SrB₂S₄ (Cccm) was studied in r2SCAN, where its bulk modulus divided by modulus of rigidity equals 1.68, its longitudinal acoustic velocity equals 5.50 km s⁻¹, its transverse speed of sound equals 3.17 km s⁻¹, its average acoustic velocity equals 3.52 km s⁻¹, its Debye temperature equals 388 K and its minimum phonon thermal conductivity equals 0.91 W m-1 K-1.
Within r2SCAN, Y₆RhZn (I4/mmm) (remark: metallic, and in good metals electrons carry most of the heat) is found to have a bulk modulus divided by modulus of rigidity of 1.97, a longitudinal acoustic velocity of 4.14 km s⁻¹, a transverse speed of sound of 2.28 km s⁻¹, an average acoustic velocity of 2.54 km s⁻¹, a Debye temperature of 250 K and a minimum phonon thermal conductivity of 0.53 W m-1 K-1.